DD-r²SCAN gives the B-P pair (BC–PSi) in 4H-SiC [P6_3mc] (ground-state configuration in each charge state) (remark: not checked against measurements) a V_rel (q = 0) of 2.4 Å3, a slope of the defect formation energy versus biaxial strain in the (001) plane (tensile positive) for charge state 0 of -62 meV/% and a slope of defect formation energy vs. axial tensile strain, uniaxial stress in the [100] direction, q = 0 of -25 meV/%.